Q: What does r2SCAN give for tetragonal Be2TeSe (space group No. 122)?
A: The mass density is 4.70 g/cm^3, the decomposition energy ΔEd (compound minus competing phases) is 28 meV/atom and the crystal binding energy relative to isolated atoms is 3.77 eV/atom.

Q: What does r2SCAN+rVV10 give for 2L-TaNi2Te2 (remark: this method failed a lab check: work of separation)?
A: The energy per unit area required to separate the layers is 0.363 J m-2.

Task: estimate the r2SCAN+rVV10 result for B2 PrHg(111) covered by delafossite PtCoO2(0001).
Answer: work per unit area to separate the interface into two free surfaces 4.53 J m-2, shortest interfacial contact distance 2.76 angstrom and work function of PtCoO2 minus that of PrHg 3.01 eV

Task: estimate the r2SCAN+rVV10 with HSE06 band edges result for hexagonal MoS2(0001) deposited on trigonal HfSe2(0001), lattice match 2.
Answer: valence band offset ΔEv (positive if lower in HfSe2) -0.0497 eV and conduction band offset ΔEc (positive if lower in HfSe2) 0.398 eV

Task: estimate the r2SCAN+rVV10 result for tetragonal SnO2(100) covered by B1 NdSb(100).
Answer: shortest interfacial contact distance 2.37 angstrom and interface dipole potential -1.88 eV

Task: estimate the HSE06 + spin-orbit coupling result for the In0.5Al0.375Ga0.125As/In0.25Ga0.75As0.25Sb0.75 interface on a (001) InP substrate.
Answer: conduction band offset ΔEc (positive if lower in In0.5Al0.375Ga0.125As) 0.135 eV, valence band offset ΔEv (positive if lower in In0.25Ga0.75As0.25Sb0.75) -0.926 eV, computed band gap of In0.5Al0.375Ga0.125As 1.19 eV and computed band gap of In0.25Ga0.75As0.25Sb0.75 0.403 eV

Task: estimate the r2SCAN+rVV10 with HSE06 band edges result for P63mc AlN(10-10) on Pmn21 Cu2HgSiS4(110).
Answer: valence band offset ΔEv (positive if lower in Cu2HgSiS4) -1.92 eV and conduction band offset ΔEc (positive if lower in Cu2HgSiS4) 2.09 eV

Task: estimate the r2SCAN+rVV10 result for orthorhombic aluminum monoxycarbide (space group No. 33).
Answer: net magnetization 0.0 μB/atom

Q: What does r2SCAN+rVV10 give for cubic SrS(100) covered by orthorhombic TiSi(001), lattice match 2?
A: The shortest interfacial contact distance is 2.57 angstrom and the interface dipole potential is 1.24 eV.

Task: estimate the r2SCAN+rVV10 with HSE06 band edges result for P63/mmc MnTe(10-10) on Pm-3m BaSnO3(100).
Answer: valence band offset ΔEv (positive if lower in BaSnO3) 0.798 eV and conduction band offset ΔEc (positive if lower in BaSnO3) -0.721 eV

Task: estimate the r2SCAN+rVV10 result for B3 AlSb(110) covered by fcc Cu(110) (remark: this method failed a lab check: work of separation).
Answer: work per unit area to separate the interface into two free surfaces 2.20 J m-2

Q: What does r2SCAN+rVV10 give for zinc-blende BN(110) covered by TaN(10-11) (P-62m)?
A: The shortest interfacial contact distance is 1.54 angstrom and the interface dipole potential is -1.31 eV.

Q: What does r2SCAN+rVV10 give for cotunnite-type BaH2(100) covered by tetragonal Mo2B(211) (remark: this method failed a lab check: work of separation)?
A: The work per unit area to separate the interface into two free surfaces is 2.10 J m-2.

Q: What does r2SCAN+rVV10 give for B1 MgO(100) covered by face-centered cubic Pt(100), lattice match 2?
A: The shortest interfacial contact distance is 2.21 angstrom and the interface dipole potential is 2.00 eV.

Task: estimate the r2SCAN+rVV10 with HSE06 band edges result for Pm-3m BaSnO3(110) on Pnma CaSnO3(001).
Answer: valence band offset ΔEv (positive if lower in CaSnO3) -0.00258 eV and conduction band offset ΔEc (positive if lower in CaSnO3) -1.63 eV

Q: What does r2SCAN+rVV10 give for Ag(111) deposited on rutile-type TiO2(101) (remark: this method failed a lab check: a work of adhesion's change between two substrates)?
A: The reversible work per unit area to separate the interface into two free surfaces is 0.750 J m-2, the metal–substrate work of adhesion Wa (not exceeding 2σ_metal) is 0.753 J m-2 and the θc is 113 deg.

Q: What does r2SCAN+rVV10 give for P63/mmc Ti(0001) on Pc Ag2ZnSiS4(010) (remark: this method failed a lab check: work of separation)?
A: The work per unit area to separate the interface into two free surfaces is 2.32 J m-2.

Task: estimate the r2SCAN result for a Gd/InGaAs2(001) Schottky contact.
Answer: specific interface energy γi -3.56 J m-2

Task: estimate the r2SCAN+rVV10 with HSE06 band edges result for 4H SiC(10-10) deposited on orthorhombic AlGaN2(010) [wurtzite (10-10)].
Answer: valence band offset ΔEv (positive if lower in AlGaN2) 1.03 eV and conduction band offset ΔEc (positive if lower in AlGaN2) -0.220 eV

Q: What does HSE06 + spin-orbit coupling give for the ZnO/Mg0.125Cd0.0625Zn0.8125O interface on a (0001) ZnO substrate (remark: this method failed a lab check: barrier for holes)?
A: The valence band offset ΔEv (positive if lower in Mg0.125Cd0.0625Zn0.8125O) is 0.0617 eV.

Task: estimate the r2SCAN+rVV10 result for cubic ZnS(110) covered by hexagonal V2AlC(0001), lattice match 3.
Answer: shortest interfacial contact distance 2.29 angstrom and interface dipole potential 0.614 eV

Q: What does r2SCAN+rVV10 with HSE06 band edges give for B1 MgO(100) covered by CsCl-type TiRe(110) (remark: this method failed a lab check: a barrier's change between two metals on one substrate)?
A: The barrier height ΦBn is 3.04 eV and the barrier height ΦBp is 3.65 eV.

Task: estimate the dielectric-dependent PBE0 result for a-TiO1.22N0.52/4H-SiC (remark: a learned potential made the glass).
Answer: computed Eg (insulator) 3.08 eV

Task: estimate the HSE06 + spin-orbit coupling result for Al0.9375Ga0.0625P0.75Sb0.25/GaP on GaP(110).
Answer: conduction band offset ΔEc (positive if lower in Al0.9375Ga0.0625P0.75Sb0.25) 0.889 eV, valence band offset ΔEv (positive if lower in GaP) 0.408 eV, computed band gap of Al0.9375Ga0.0625P0.75Sb0.25 0.921 eV and computed band gap of GaP 2.22 eV

Task: estimate the r2SCAN+rVV10 with HSE06 band edges result for cubic Y2O3(110) deposited on InSe(0001) (P63/mmc).
Answer: valence band offset ΔEv (positive if lower in InSe) -0.603 eV and conduction band offset ΔEc (positive if lower in InSe) 3.95 eV

Task: estimate the r2SCAN+rVV10 result for rhombohedral InF3(0001) covered by tetragonal PdHg(101) (remark: this method failed a lab check: work of separation).
Answer: work per unit area to separate the interface into two free surfaces 0.566 J m-2

Task: estimate the r2SCAN result for rhombohedral Ti2Ta4Ge2C3N (space group No. 166).
Answer: computed Eg 0.0 eV

Q: What does r2SCAN+rVV10 with HSE06 band edges give for NaCl-type LiI(100) deposited on cubic InAs(100)?
A: The valence band offset ΔEv (positive if lower in InAs) is -1.70 eV and the conduction band offset ΔEc (positive if lower in InAs) is 2.97 eV.

Task: estimate the r2SCAN result for the (100) surface of BeGa2SnP4 (space group I-4).
Answer: surface energy per unit area 1.1 J m-2

Task: estimate the r2SCAN+rVV10 with HSE06 band edges result for Fm-3m Au(110) on Fm-3m ZrO2(110) (remark: this method failed a lab check: a barrier's change between two metals on one substrate).
Answer: barrier height ΦBn 2.12 eV and barrier height ΦBp 2.87 eV
In experiments on Au on ZrO2, the Schottky barrier for electrons is 3.5 eV (ALD film on (100) Si, internal photoemission).

Task: estimate the r2SCAN+rVV10 with HSE06 band edges result for I41md NbP(001) on Fd-3m Si(100), fit 3 (remark: this method failed a lab check: a barrier's change between two metals on one substrate).
Answer: barrier height ΦBn 0.563 eV and barrier height ΦBp 0.552 eV

Task: estimate the r2SCAN result for the orthorhombic Hf3P(112) surface (space group No. 63).
Answer: work function φ 3.9 eV